Simulation summary

We ran DD-PBE0 on HSE06 geometries on Si on the Ga site complexed with a Ga vacancy in wurtzite gallium mononitride (charge +1, spin 3/2, about C1 symmetry, nucleus: Ga with 4 N at 1.93 to 1.94 Å, 1.93 Å from the atom with the most spin) (remark: a state with opposed spins is lower; the ground state is unsure) and found that its ⁶⁹Ga quadrupolar coupling constant C_Q is 10.0 MHz and its N↑ − N↓ in the atom's Voronoi cell is -0.003 electrons.